According to r²SCAN+rVV10, the reaction B-N + HBr → B-Br + H-N of one molecule with one B-N bond in non-crystalline sp² BN (TS, one representative scissile bond (originally 1.48 Å), attacked B centre bound to 3 N, leaving-group N bound to 3 B at 105° and 108° to the scissile bond) (remark: the glass is a bond-switching model; the highest of 3 saddles) has a B–N distance (attacked atom to leaving atom) of 2.73 Å, a B(attacked)–Br(molecule) distance of 2.29 Å, a separation between the incoming molecule's Br and the transferred H of 3.74 Å and a distance between the leaving-group nitrogen and the transferring hydrogen of 1.03 Å.